Simulation summary

Calculations on tetragonal iron chromite with DFT (r2SCAN) yield a density ρ of 5.11 g/cm³. As measured, FeCr2O4 (spinel, Fd-3m) has a density of 4.97 g/cm³.
With DFT (r2SCAN), we obtain for strontium nickel ruthenium oxide (Sr3NiRu2O9) in #15 a density ρ of 5.92 g/cm³, a formation energy with respect to competing phases of 17 meV/atom and a crystal binding energy relative to isolated atoms of 5.28 eV/atom.
With DFT (r2SCAN), we obtain for TiMnPt in P4/nmm a density ρ of 10.77 g/cm³, a formation energy with respect to competing phases of 80 meV/atom, a crystal binding energy relative to isolated atoms of 5.16 eV/atom and a D(EF) of 0.69 per eV per atom.
Calculations on CaNiSe2O6 in #15 with r²SCAN+U yield a density ρ of 3.96 g/cm³.
Calculations on Ba5Te3I4 in #12 with DFT (r2SCAN) yield a density ρ of 4.14 g/cm³, a formation energy with respect to competing phases of 60 meV/atom and a crystal binding energy relative to isolated atoms of 3.88 eV/atom.
Calculations on cesium copper zirconium telluride (CsCuZrTe3) in #63 with r²SCAN+rVV10 yield a density ρ of 5.82 g/cm³, a formation energy with respect to competing phases of -33 meV/atom and a crystal binding energy relative to isolated atoms of 4.04 eV/atom.
With r²SCAN+rVV10, we obtain for sodium magnesium tin antimonide (Na5MgSnSb) in #187 a density ρ of 2.83 g/cm³, a formation energy with respect to competing phases of 10 meV/atom and a crystal binding energy relative to isolated atoms of 2.13 eV/atom.
With r²SCAN+rVV10, we obtain for Zr3Cd intermetallic in #123 a density ρ of 7.18 g/cm³, a crystal binding energy relative to isolated atoms of 4.90 eV/atom and a D(EF) of 0.899 per eV per atom.
Calculations on lutetium nickel zinc silicide (Lu2Ni3ZnSi4) in #72 with DFT (PBE) yield a density ρ of 7.79 g/cm³, a formation energy with respect to competing phases of 46 meV/atom, a crystal binding energy relative to isolated atoms of 4.87 eV/atom and a D(EF) of 0.30 per eV per atom.
With DFT (r2SCAN), we obtain for lanthanum chromium carbide (LaCrC2) in #9 a density ρ of 6.01 g/cm³, a crystal binding energy relative to isolated atoms of 5.83 eV/atom and a D(EF) of 0.24 per eV per atom.
With DFT (r2SCAN), we obtain for Zr3Ni2Al9Si2 in I4/mmm a density ρ of 4.42 g/cm³, a formation energy with respect to competing phases of 42 meV/atom, a crystal binding energy relative to isolated atoms of 4.80 eV/atom and a D(EF) of 0.33 per eV per atom.
Calculations on CsCuHfTe3 in Cmcm with DFT (PBE) yield a density ρ of 6.33 g/cm³, a formation energy with respect to competing phases of -62 meV/atom, a crystal binding energy relative to isolated atoms of 3.76 eV/atom and a D(EF) of 0.07 per eV per atom.
With DFT (PBE), we obtain for cesium thallium iodide (Cs2Tl7I9) in #69 a density ρ of 3.40 g/cm³, a formation energy with respect to competing phases of 51 meV/atom and a crystal binding energy relative to isolated atoms of 2.34 eV/atom.
Calculations on scandium nickel arsenide (Sc2NiAs2) in #186 with DFT (r2SCAN) yield a density ρ of 5.66 g/cm³, a formation energy with respect to competing phases of 10 meV/atom, a crystal binding energy relative to isolated atoms of 4.97 eV/atom and a D(EF) of 0.11 per eV per atom.
With DFT (r2SCAN), we obtain for ordered Rb0.5Na0.5InTe2 in #124 a density ρ of 5.11 g/cm³, a formation energy with respect to competing phases of 9 meV/atom and a crystal binding energy relative to isolated atoms of 2.78 eV/atom.
With DFT (PBE), we obtain for lutetium tungsten osmium silicide (Lu2WOs5Si2) in #127 a density ρ of 15.94 g/cm³, a formation energy with respect to competing phases of 71 meV/atom, a crystal binding energy relative to isolated atoms of 7.16 eV/atom and a D(EF) of 0.16 per eV per atom.
With DFT (r2SCAN), we obtain for magnesium cobalt phosphide (MgCo4P) in #160 a density ρ of 6.86 g/cm³, a formation energy with respect to competing phases of 190 meV/atom, a crystal binding energy relative to isolated atoms of 4.11 eV/atom and a D(EF) of 0.57 per eV per atom.
With DFT (PBE), we obtain for K2Pb(SO4)2 in R-3m a density ρ of 4.10 g/cm³, a formation energy with respect to competing phases of -5 meV/atom and a crystal binding energy relative to isolated atoms of 4.43 eV/atom. When it is measured, the density is 4.352 g/cm³ (trigonal, calculated from lattice parameters, X-ray).
With DFT (PBE), we obtain for half-Heusler SnPtMn a density ρ of 10.20 g/cm³, a formation energy with respect to competing phases of 78 meV/atom, a crystal binding energy relative to isolated atoms of 4.51 eV/atom and a D(EF) of 0.68 per eV per atom.
Calculations on In2HgSeS3 in #166 with r²SCAN+rVV10 yield a density ρ of 6.01 g/cm³, a formation energy with respect to competing phases of 7 meV/atom and a crystal binding energy relative to isolated atoms of 3.19 eV/atom.
With DFT (PBE), we obtain for beryllium sulfate in #152 a density ρ of 2.60 g/cm³, a formation energy with respect to competing phases of 24 meV/atom and a crystal binding energy relative to isolated atoms of 5.00 eV/atom. In experiments on BeSO4 (tetragonal, I-4), the density is 2.443 g/cm³.
Calculations on K3SbS2F4 in #1 with r²SCAN+rVV10 yield a density ρ of 2.94 g/cm³ and a crystal binding energy relative to isolated atoms of 3.68 eV/atom.
Calculations on SrAu5 in P6/mmm with DFT (r2SCAN) yield a density ρ of 13.92 g/cm³, a crystal binding energy relative to isolated atoms of 3.64 eV/atom and a D(EF) of 0.34 per eV per atom.
With r²SCAN+rVV10, we obtain for ordered Rb0.875Li0.125C6Cl in #6 a density ρ of 2.64 g/cm³, a formation energy with respect to competing phases of 22 meV/atom and a crystal binding energy relative to isolated atoms of 6.61 eV/atom.